Calculated properties

## SiCl$_3$F/MoSi$_2$(10$\bar{1}$1) (hexagonal phase, Si termination)
rev-vdW-DF2 results
intra-adsorbate F–Si bond length: 1.59 Å
longest Si-Cl bond length in the adsorbate: 2.04 Å

## SiF2I2 adsorbed on Si-terminated NiSi2(111)
rev-vdW-DF2 results
intra-adsorbate F–Si bond length: 1.59 Å
intra-adsorbate Si–I bond length: 2.43 Å